First-principles data

Zr5GaSn3 in P63/mcm, (10-10) surface, ending in Sn over Zr by r2SCAN -> mean in-plane tensile surface stress 2.5 N/m
Ag2HgGeTeS3 in Cm, (110) surface, ending in half a plane of Hg over Te, from the bulk band edges by HSE06 -> EA 4.58 eV
Bi2Ca2Se5 in P-3m1, Bi_Se, site 2d at 1/3 2/3 0.41 by r²SCAN+rVV10 with HSE06 band edges (remark: further charges may be stable) -> transition level (3+/−) above Ev 0.51 eV, transition level (3+/−) below Ec 0.93 eV
Sc3Ni2RhSn3 in P-62m, (11-20) surface, ending in 2 Sc over Sn by r2SCAN -> E_vac − EF 3.73 eV
cubic spinel Ge3N4, C_N by r²SCAN with HSE06 band edges -> acceptor level (0/−) above Ev 1.31 eV, acceptor level (0/−) below Ec 2.13 eV
CaSb2 in P2_1/m, (10-1) face, outermost layer Sb, subsurface Sb and, on the other side, outermost layer Sb, subsurface Ca by r²SCAN+rVV10 -> average surface energy of the two slab faces 0.82 J/m^2, half the trace of the mean surface stress tensor (tensile positive) 0.3 N/m
FeSSb in P2_1/c, P_S by r²SCAN with HSE06 band edges -> number of unpaired electrons per defect of charge 0 1, number of unpaired electrons per defect of charge -1 0.00
O12Pb4TiZr3 in P1, Ti_Zr, site 1a at 0.14 0.69 0.37 by r²SCAN with HSE06 band edges -> acceptor level (0/−) above Ev 3.48 eV, acceptor level (0/−) below Ec 0.49 eV, double acceptor level (−/2−) above Ev 3.60 eV, double acceptor level (−/2−) below Ec 0.37 eV